WMoSe2Te2, sheet by GGA-PBE => electron affinity 3.7 eV